First-principles data

PBEsol run on NiPd6Se4 (No. 18) finished: logarithmic mean energy of the phonons that couple = 10.6 meV, London penetration depth without defects = 110 nm, coherence length without defects = 1368 nm, product of λ and the phonons' mean square energy = 81 meV²